a-Ta2N, without spin polarization | DFT (r2SCAN) (remark: a learned potential made the glass) | mean Bader charge q(N): -1.76 e | mean Bader charge q(Ta): 0.88 e
a-Ti47N33O20, without spin polarization | DFT (r2SCAN) (remark: a learned potential made the glass) | mean Bader charge q(N): -1.72 e | mean Bader charge q(O): -1.32 e | mean Bader charge q(Ti): 1.79 e